Computed values

At the r2SCAN level, 2-manganese tetraphosphide (P-1) shows a bulk modulus K of 145 GPa.
At the HSE06 with spin-orbit coupling level, NaAgSnTe2 (P4/nmm) shows a theoretical Eg of 0.8 eV.